Computed values

La$_2$CuFeO$_6$ in P2$_1$/c by r2SCAN+U → volume 11.8 Å³ per atom